PBEsol ΔSCF on r2SCAN geometries predicts that Rh on Hf's site in HfZrO4 (space group Pc) (polar orthorhombic phase, Hf and Zr in alternate (001) planes, charge -1, atom: Hf with 7 O at 2.02 to 2.29 Å, 3.8 Å from the defect) (remark: such values missed their lab check, which had only other elements; the frozen core may make Hf's shifts 10 to 20% too large) has a core-level Hf 4f binding-energy shift (relative to the perfect crystal) of -0.35 eV.
HSE06 ΔSCF on HSE06+D3(BJ) geometries predicts that a Hf atom (bonded to 6 O at 2.03 to 2.15 Å; 6.0 Å into the amorphous HfO2 from the interface) in a stack of HfO2 (amorphous) on WSe2 (monolayer) (remark: atoms' shifts narrowly missed their lab check; one small model of the interface; the frozen core made Hf's shifts 21% too large in test molecules) has a core-level Hf 4f binding-energy shift (relative to the mean line inside the amorphous HfO2) of -0.01 eV.
HSE06 ΔSCF gives a Hf atom (bonded to 1 H at 2.00 Å and 7 O at 2.06 to 2.31 Å; bonded to the added H; 4.1 Å into the monoclinic HfO2 from the interface) at interstitial H (charge -1; 4.5 Å into the monoclinic HfO2 from the interface) in a stack of amorphous SiO2 with a monoclinic HfO2(001) overlayer (remark: atoms' shifts narrowly missed their lab check; one small model of the interface; the frozen core made Hf's shifts 21% too large in test molecules) a core-level Hf 4f binding-energy shift (relative to the mean line inside the monoclinic HfO2 without the defect) of -0.57 eV.
HSE06 ΔSCF on r2SCAN geometries predicts that P_Hf in monoclinic HfO2 (space group #14) (charge +1, atom: Hf with 6 O at 1.97 to 2.24 Å, 4.0 Å from the defect) (remark: such values missed their lab check, which had only other elements; the frozen core may make Hf's shifts 10 to 20% too large) has a core-level Hf 4f binding-energy shift (relative to the perfect crystal) of 0.21 eV.
r2SCAN ΔSCF predicts that a Hf atom (bonded to 5 O at 2.09 to 2.21 Å and 1 Ru at 2.69 Å; 2.5 Å into the amorphous HfO2 from the electrode's outer plane) in a stack of Ru(0001)/a-HfO2/Ru(0001) (remark: atoms' shifts narrowly missed their lab check; one small model of the interface; the stack has a lower, rebuilt form; the shift's zero is unsure by a few tenths of an eV; the frozen core made Hf's shifts 21% too large in test molecules) has a core-level Hf 4f binding-energy shift (relative to the mean line 3 to 5.5 Å from the metal in the amorphous HfO2) of -0.38 eV.
r2SCAN ΔSCF on HSE06 geometries gives a Hf atom (bonded to 5 O at 1.89 to 2.23 Å; 1.4 Å into the amorphous HfO2 from the interface) in a stack of HfO2/GaAs(110) (remark: atoms' shifts narrowly missed their lab check; one small model of the interface; the frozen core made Hf's shifts 21% too large in test molecules) a core-level Hf 4f binding-energy shift (relative to the mean line inside the amorphous HfO2) of -0.83 eV.
PBEsol ΔSCF on HSE06+D3(BJ) geometries predicts that a Hf atom (bonded to 5 O at 1.96 to 2.11 Å; 3.3 Å from the defect's centre; 2.1 Å into the amorphous HfO2 from the interface) at an O dangling bond (backed by one Hf) (charge +1; 2.4 Å into the amorphous HfO2 from the interface) in a stack of HfO2 (amorphous) on MoS2 (monolayer) (remark: atoms' shifts narrowly missed their lab check; one small model of the interface; atoms move off their sites; the frozen core made Hf's shifts 21% too large in test molecules) has a core-level Hf 4f binding-energy shift (relative to the mean line inside the amorphous HfO2 without the defect) of -0.15 eV, an initial-state part of the Hf 4f shift (relative to the mean line inside the amorphous HfO2 without the defect) of -0.14 eV and a final-state (screening) part of the Hf 4f shift (relative to the mean line inside the amorphous HfO2 without the defect) of -0.01 eV.
LAK ΔSCF on r2SCAN geometries predicts that a Hf atom (bonded to 5 O at 2.00 to 2.13 Å and 2 N at 2.19 to 2.62 Å; bonded to the added N; 2.7 Å into the monoclinic HfO2(010) from the electrode's outer plane) at interstitial N (2.1 Å into the monoclinic HfO2(010) from the electrode's outer plane) in a stack of metal-insulator-metal stack of monoclinic (010) HfO2 with (001) TiN electrodes (remark: atoms' shifts narrowly missed their lab check; one small model of the interface; the stack has a lower, rebuilt form; includes a wider rearrangement of the stack; atoms move off their sites; without the defect, a final state screened by an electron from the metal, up to 1 eV under the poorly screened one; a final state screened by an electron from the metal, up to 1 eV under the poorly screened one; the frozen core made Hf's shifts 21% too large in test molecules) has a core-level Hf 4f binding-energy shift (relative to the same atom without the defect) of 0.15 eV.
PBEsol ΔSCF on HSE06 geometries predicts that a Hf atom (bonded to 6 O at 2.06 to 2.59 Å and 1 Si at 2.68 Å; 1.7 Å from the defect's centre; 1.2 Å into the orthorhombic Hf0.5Zr0.5O2 from the interface) at an O vacancy (charge -2; 0.3 Å into the orthorhombic Hf0.5Zr0.5O2 from the interface) in a stack of orthorhombic Hf0.5Zr0.5O2(100) film on an amorphous SiO2 substrate (remark: atoms' shifts narrowly missed their lab check; one small model of the interface; the alloy is an ordered stand-in; the frozen core made Hf's shifts 21% too large in test molecules) has a core-level Hf 4f binding-energy shift (relative to the same atom without the defect) of -1.50 eV, an initial-state part of the Hf 4f shift (relative to the same atom without the defect) of -0.84 eV and a final-state (screening) part of the Hf 4f shift (relative to the same atom without the defect) of -0.66 eV.
PBEsol ΔSCF on HSE06 geometries predicts that a Hf atom (bonded to 5 O at 1.91 to 2.13 Å; 2.5 Å from the defect's centre; 0.5 Å into the amorphous HfO2 from the interface) at an O vacancy (charge +2; 1.9 Å into the amorphous Al2O3 from the interface) in a stack of amorphous HfO2 on amorphous Al2O3 (remark: atoms' shifts narrowly missed their lab check; one small model of the interface; includes a wider rearrangement of the stack; the frozen core made Hf's shifts 21% too large in test molecules) has a core-level Hf 4f binding-energy shift (relative to the same atom without the defect) of 0.37 eV, an initial-state part of the Hf 4f shift (relative to the same atom without the defect) of 0.33 eV and a final-state (screening) part of the Hf 4f shift (relative to the same atom without the defect) of 0.04 eV.
r2SCAN ΔSCF on HSE06 geometries predicts that a Hf atom (bonded to 6 O at 2.02 to 2.25 Å; 0.1 Å into the amorphous In3GaZn2O8 from the interface) in a stack of amorphous HfO2 on an amorphous In3GaZn2O8 substrate (remark: atoms' shifts narrowly missed their lab check; one small model of the interface; the frozen core made Hf's shifts 21% too large in test molecules; includes this model's interface dipole) has a core-level Hf 4f binding-energy shift (relative to the mean line inside the amorphous HfO2) of 0.42 eV.
r2SCAN ΔSCF on HSE06 geometries gives a Hf atom (bonded to 7 O at 2.00 to 2.41 Å; 0.5 Å into the amorphous SiO2 from the SiO2/HfO2 interface nearest the channel's upper face) in a stack of HfO2/SiO2 on Si(001) (model 2) (remark: atoms' shifts narrowly missed their lab check; one small model of the interface; a final state kept from drawing electrons into an empty level; the frozen core made Hf's shifts 21% too large in test molecules; includes this model's interface dipole) a core-level Hf 4f binding-energy shift (relative to the mean line inside the amorphous HfO2) of 1.06 eV.
r2SCAN ΔSCF on HSE06 geometries gives a Hf atom (bonded to 6 O at 2.01 to 2.50 Å; 5.6 Å into the amorphous HfO2 from the interface) in a stack of amorphous HfO2 on an amorphous InGa3Zn2O8 substrate (remark: atoms' shifts narrowly missed their lab check; one small model of the interface; the frozen core made Hf's shifts 21% too large in test molecules) a core-level Hf 4f binding-energy shift (relative to the mean line inside the amorphous HfO2) of -0.08 eV.